Simulation summary

tetragonal Cr1 N3 Ti1 Zr1 (I4mm, #107); r2SCAN; volume: 10.4 Å³ per atom
InGa3AlP5 (Cm), (010) surface, 3.9 Å film; PBEsol; theoretical smallest direct gap: 1.875 eV
monoclinic La2 Na1 Te4 Tl1 (P2/m, #10), substitutional Co on the Tl site, site fraction 1/4; vdW-DF-cx; net spin moment of the cell: 2 μB; largest spin moment on one atom: 1.770 μB
Co3RhPt2Al8 (Cm); r2SCAN; density of states within about 0.4 eV of the Fermi level: 0.370 states/eV per atom; energy of mixing from Co2PtAl4 and Rh2PtAl4 in the R-3m structure: 4.266 meV/atom
monoclinic Bi2 Se3(100) slab (P21/m, #11), 7.2 Å thick film; mBEEF; ionization energy: 5.99 eV
tetragonal Cl1 Hg1 Tl1(100) slab (P4/nmm, #129), 4.4 Å thick film; HSE12; electron affinity: 2.66 eV
γ-Nb4N3 (I4/mmm), B substituting for N (site 2 of 2), 1 in 15; HSE06; density of states within about 0.4 eV of the Fermi level: 0.340 states/eV per atom
rhombohedral I1 K1 O3 (R3c, #161), substitutional Ba on the K site, site fraction 1/8; PBEsol; lattice constant a: 6.157 Å; mean distance from the doped site to its 6 nearest neighbours: 2.826 Å; change in volume per atom: -1.556 %
tetragonal C1 Co1 La1 (P42/mmc, #131), neutral H in an interstitial position, 24-site supercell; optB86b-vdW; density of states within about 0.4 eV of the Fermi level: 0.667 states/eV per atom
CaLaPd5As2 (P4/mmm), neutral As-on-Pd antisite (12-fold site), 36-atom cell; HSE06; density of states within about 0.4 eV of the Fermi level: 0.284 states/eV per atom
Sc10Sn3Sb3 (P-62m), neutral Sb vacancy, 32-atom cell; r2SCAN; density of states within about 0.4 eV of the Fermi level: 0.865 states/eV per atom
orthorhombic Hf1 Mo1 O4 (Cmmm, #65), neutral Hf monovacancy, 24-site supercell; PBEsol+DMFT; largest lasting moment of a d shell in the paramagnet: 0.951 μB; largest instantaneous moment of a d shell: 1.679 μB
rhombohedral In1 S1 Ti2 (R-3m, #166); HSE06; elastic constant C33: 181.2 GPa; elastic constant C44: 50.72 GPa; Poisson's ratio (Hill average): 0.293
monoclinic Lu1 O4 V1 (C2/c, #15), substitutional Pd on the Lu site, site fraction 1/4; PBEsol; net spin moment of the cell: 1 μB; largest spin moment on one atom: 0.490 μB
Ru2Al11Pb (P1), middle pair; HSEsol+SOC (remark: doubtful: the average over energy may be far from the value at the Fermi level itself, and can even change the other way); density of states within about 0.4 eV of the Fermi level: 0.231 states/eV per atom
Y2TiNbSi2 (P-4m2), neutral Ti vacancy, 24-atom cell, from the pure elements; PBEsol; formation energy: 3.07 eV
Ti4N3 (Cmmm); PBEsol; density of states within about 0.4 eV of the Fermi level: 0.475 states/eV per atom
TaPtTe5 (Cmcm), neutral H interstitial, 42-atom cell; vdW-DF; density of states within about 0.4 eV of the Fermi level: 0.277 states/eV per atom
cubic Al1 Ir1 Ni1 Zr1(110) slab (F-43m, #216), 4.4 Å thick film; r2SCAN; density of states within about 0.2 eV of the Fermi level: 0.786 states/eV per atom
Pd3V2S8 (P-3m1); GW (G0W0 from r2SCAN); theoretical band gap: 2.13 eV
triclinic Ag1 In1 Mn1 Te3 (P1, #1), neutral Ag monovacancy, 36-site supercell; PBEsol; theoretical widest gap near the Fermi level: 0.635 eV; theoretical gap between filled and empty levels: 0.000 eV
Hf2ZrC2N (P-3m1), (10-10) surface, 8.4 Å film; r2SCAN; work function: 4.47 eV
trigonal Ca1 Te3 Y2 (P-3m1, #164), substitutional Se on the Te site (next to 3 Ca and 3 Y), site fraction 1/27; PBEsol; density of states within about 0.4 eV of the Fermi level: 0.401 states/eV per atom
tetragonal Cr1 Zn3 Zr4 (P4/mmm, #123); PBEsol; lattice constant a: 3.271 Å; lattice constant c: 13.08 Å; density: 7.271 g/cm³; mean distance to the nearest neighbour: 2.816 Å; shortest distance between two atoms: 2.762 Å